Computed values

HSE06 on r2SCAN+rVV10 geometries run on Zn-Zr co-doped wurtzite AlN with 16.7% Zn and 16.7% Zr on the cation sites, (0001) film, -2% biaxial strain, one Al32Zn8Zr8N48 SQS (remark: this method missed its lab check) finished: computed energy gap (counting any defect levels) = 2.9 eV
PBEsol on r2SCAN+rVV10 geometries run on polar tetragonal (P4mm) PbTiO3(001) slab between the (001) faces of two short-circuited platinum electrodes, 21 cation planes thick, ending in TiO2, fcc Pt strained to fit the film, abrupt single-domain model (remark: not checked against measurements; a band edge may be pinned at the Fermi level) finished: out-of-plane E-field in the film (negative if depolarizing) = -1.1 MV/cm
RPBE ΔSCF on r2SCAN+rVV10 geometries run on bare (111)-oriented rhodium surface, Cl atom (bonded to Si) of intact adsorbed SiCl2, areal coverage of 1.01 per square nanometer (remark: not checked against measurements; at best metastable, as a reacted form is lower) finished: Cl 2p3/2 binding energy plus the adsorbate-free surface's work function minus the 2p3/2 binding energy of Cl bonded to Si in gaseous SiCl2 = -2.24 eV
ωB97M-V//ωB97X-D3(BJ) run on the gas-phase dissociative ionization e⁻ + NbO2F → NbO2⁺ + F + 2 e⁻ (remark: not checked against measurements) finished: thermochemical reaction threshold ΔE(0 K) = 13.91 eV
HSE06 hybrid DFT run on near-interface Ga dangling bond with three N back-bonds at SiO2/GaN(1-100), depth in GaN = 0.6 Å, relative to interface 1 (remark: one site in one model; this method failed its lab check on Si and SiC) finished: Hubbard U of the defect level, U_eff, with q = 0 as the middle charge state = 0.89 eV
HSE06-D3(BJ)//r2SCAN+rVV10 run on a-TiO2 (4.1 OH/nm²), reaction Ru(tmm)(CO)3 → Ru(tmm)(CO)2* + CO (Ru(tmm)(CO)3 = tricarbonyl(trimethylenemethane)ruthenium) at a full inhibitor layer of pyridine (bound by pyridine + H* → C5H6N*; 1.4 per nm²), less one molecule per cell,, simulation cell cross-section 1.46 nm² (remark: not checked against measurements; one patch of a glass that a learned potential made) finished: ΔE_r for forming the adsorbed products from the non-interacting reactants = 0.23 eV, reaction energy from the separated reactants to the separated products = 0.57 eV
r2SCAN+rVV10 run on Ca-Sn co-doped wurtzite GaN with 16.7% Ca and 16.7% Sn on the cation sites, no applied stress, one SQS realization with cell contents Ga32Ca8Sn8N48, uniformly poled (one domain) finished: clamped-ion piezoelectric coefficient e33 = -0.72 C/m2, e33, ionic part = 1.85 C/m2, elastic stiffness coefficient C33, clamped-ion contribution = 364 GPa
rev-vdW-DF2 run on bond cleavage in MoO2(NH2)* yielding MoO(NH2)* and O* on the Mo/N-terminated (001) facet of β-phase Mo2N (remark: this method puts whole depositions too far uphill) finished: reaction energy at infinite separation of the adsorbed species = 0.31 eV
PBEsol (partly with r2SCAN force constants) + T-matrix and Boltzmann transport run on 3C-carborundum, substitutional As impurity at the C site (As_C), 1E20 defects/cc, defect charge +1, free-carrier scattering off (remark: the same calculation in r2SCAN missed its lab check on dopants that give free carriers; the defect's scattering is probably a little low) finished: average phonon-defect relaxation rate 1/τ at 2 THz, force-constant change only = 0.049 ns⁻¹, average phonon-defect relaxation rate 1/τ at 3 THz, force-constant change only = 0.30 ns⁻¹, average phonon-defect relaxation rate 1/τ at 4 THz, force-constant change only = 1.2 ns⁻¹, average phonon-defect relaxation rate 1/τ at 6 THz, force-constant change only = 12 ns⁻¹, average phonon-defect relaxation rate 1/τ at 8 THz, force-constant change only = 110 ns⁻¹, average phonon-defect relaxation rate 1/τ at 12 THz, force-constant change only = 49 ns⁻¹
ωB97X-D3(BJ) run on reactant complex of the gas-phase ligand exchange Cu(acac)2 + SiH3N(CH3)2 → Cu(N(CH3)2)(acac) + SiH3OC(CH3)(CHC(CH3)(O)), doublet; acac: acetylacetonate finished: S_rel (298 K, 1 bar, separated reactants as zero) = -179.1 J/(mol K), Hirshfeld charge of the first reactant fragment = -0.01 e, total spin population on the atoms of the first reactant = 1.00
PBEsol ΔSCF on r2SCAN+rVV10 geometries run on bare (110) face of GaAs, O atom (bonded to Mo, and to Ga of the surface; one of 2 alike) of intact adsorbed MoO2Cl2, areal coverage of 0.74 per square nanometer (remark: not checked against measurements; less sure, as electrons probably drifted into a level that the hole pulls down) finished: O 1s core-electron binding energy shift (ΔCEBE) relative to O bound to Mo in an isolated MoO2Cl2 molecule = -2.39 eV
PBEsol + transition-state theory with r2SCAN vibrations run on Al3Ni [Pnma], Al-rich by 0.2 at.% (remark: the same calculation in r2SCAN missed its lab check on diffusion in compounds; leaves out a mechanism that could be faster; a lower path may exist) finished: local Arrhenius slope at 300 °C, as an activation energy, of the net-transport (not tracer) diffusivity of Al in the a direction = 2.44 eV, lg D of Al parallel to a at 100 °C, mass-transport diffusivity rather than tracer diffusivity, D in cm² s⁻¹ = -33.2, lg D of Al parallel to a at 300 °C, mass-transport diffusivity rather than tracer diffusivity, D in cm² s⁻¹ = -21.8, lg D of Al parallel to a at 400 °C, mass-transport diffusivity rather than tracer diffusivity, D in cm² s⁻¹ = -18.6
r2SCAN+rVV10 with PBEsol's Born charges and ε∞ run on SrSnO3 with the perovskite structure, film orientation: (111), biaxial strain: -2%, SG: P21/c, axes: pseudocubic a ≤ b ≤ c, T: 0 K, single domain, constant strain (remark: not checked against measurements) finished: through-thickness large-signal dielectric constant κ for a ±1 MV/cm field swing = 15.9, induced OOP polarization at a bias field of 1 MV/cm = 1.32 μC cm⁻², energy density ∫E dP on charging to 1 MV/cm along the surface normal = 0.66 J/cm³
r2SCAN-D4//ωB97X-D3(BJ) run on the gas-phase dissociative electron attachment e⁻ + ZrCp(NMe2)2 → ZrCp(NMe2)⁻ + NMe2 (remark: not checked against measurements; a ground state's spin is unsure) finished: thermochemical reaction threshold ΔE(0 K) = 3.19 eV
r2SCAN+rVV10 run on Lu-doped wurtzite GaN with Lu on 8.33% of cation sites, (0001)-oriented film at +3% biaxial strain, single Ga44Lu4N48 special quasirandom structure, lowest unconstrained polarization-switching path found for 48 formula units finished: transition-state cell volume normalized per cation site = 24.56 Å3, transition-state c/a ratio = 1.553, computed energy gap (at the transition state) = 1.8 eV
r2SCAN meta-GGA run on polar orthorhombic (Pca21) ZrO2 with Gd on 6.25% of the cation sites, Ga on 6.25% of the cation sites and compensating vacancies on 3.12% of the O sites, stress-free, one quasi-random Zr28Gd2Ga2O62 cell, single domain, axis 1 the long one and 3 along the polarization as counted from fluorite (remark: not checked against measurements; functionals disagree widely) finished: piezoelectric modulus e33 = -0.15 C/m2
transition-state theory on ωB97M-V//r2SCAN+rVV10 run on α-cristobalite SiO2(101) with 4.9 single silanols per nm², reaction O-H* + Si2Cl6 → O-Si(SiCl3)Cl2* + HCl (first ligand exchange; SiCl3 = trichlorosilyl), 1.63 nm² cell (remark: r2SCAN+rVV10 missed its lab check on barriers) finished: log10 of the rate constant in s⁻¹ from the adsorbed state at 300 °C = 5.2, log10 of the rate constant in s⁻¹ from the adsorbed state at 400 °C = 6.2
rev-vdW-DF2 with HSE06 band edges run on corundum-type gallium sesquioxide, Cl interstitial (Cl_i), Δμ_i = 0 for all elements, relative to the elemental phases (remark: a lower state may be missing; not checked against measurements) finished: formation energy with the Fermi level at midgap = 5.97 eV, equilibrium charge state for a mid-gap Fermi level = 1 e
rev-vdW-DF2 run on C2H2 on the Al/Ir-terminated (110) surface of IrAl (remark: this method missed its lab check on binding energies) finished: adsorption Gibbs free energy ΔG_ads(T, p) at T = 200 °C and p = 10 Pa, harmonic approximation = -1.47 eV, adsorption Gibbs free energy ΔG_ads(T, p) at T = 300 °C and p = 10 Pa, harmonic approximation = -1.21 eV, adsorption Gibbs free energy ΔG_ads(T, p) at T = 400 °C and p = 10 Pa, harmonic approximation = -0.95 eV
LAK run on O vacancy in amorphous Al2O3 stack with Ru(0001) electrodes, within the amorphous Al2O3 layer, d = 7.1 Å from the electrode's outermost plane, interface 1, 3 Al neighbours, 10.5×10¹³ cm^-2 (remark: one site in one model; includes a wider rearrangement of the stack; far spins add noise; not checked against measurements) finished: formation energy with the electron reservoir at the electrode Fermi level and O2 molecules as the atomic reservoir = 3.84 eV, reaction energy for O scavenging from this site by the electrode, interstitial incorporation in its interior (negative = exothermic) = 4.86 eV, segregation energy of this site's O to the nearer interface (negative = segregation favored) = 0.85 eV
r2SCAN on r2SCAN+rVV10 geometries run on bare amorphous InGaZnO4 substrate, C atom (in C5H5; bonded to H and 2 C, and to In of the surface) of reacted MgCp2 (split into C5H5Mg (on O and Zn) and C5H5 (on In)), areal coverage of 0.86 per square nanometer (remark: one small patch, and a learned potential made the glass; other products may be lower) finished: C Bader charge (ground state) = -0.30 e, final-state Bader charge of C, including the core-hole charge = -1.27 e, Bader electrons gained by the adsorbate upon core-hole creation (overestimates the charge transfer) = 0.41
r2SCAN+rVV10 run on 180°-twisted (antiparallel) SnSe2 bilayer whose stacking slides from AbC AcB to AbC BaC, strain: -4% biaxial, stacking order: bottom → top, anions: uppercase (remark: this method missed its lab check) finished: domain wall (DW) width (shear type, Frenkel-Kontorova estimate) = 4.30 nm
HSE06 hybrid DFT run on Ga-doped wurtzite Al0.75Sc0.25N with Ga on 50% of cation sites, stress-free, Ga24Sc12Al12N48 SQS supercell, one configuration (remark: this method missed its lab check) finished: computed energy gap (counting any defect levels) = 4.1 eV
harmonic transition-state theory on r2SCAN+rVV10//rev-vdW-DF2 run on decomposition of surface-bound CCHCH(C)O to surface-bound CCHCHC and oxygen adatom on Ir(211) (remark: the same calculation in rev-vdW-DF2 missed its lab check on barriers) finished: log10 k_fwd (s⁻¹) at 200 °C = 8.0, log10 k_fwd (s⁻¹) at 300 °C = 9.0, log10 k_fwd (s⁻¹) at 400 °C = 9.7, log10 of the reverse reaction rate per site in s⁻¹ at unit coverages and 300 °C = -0.8